{"compound": "RbNaO", "space_group": "P4/nmm", "method": "PBE", "bulk modulus [GPa]": 33}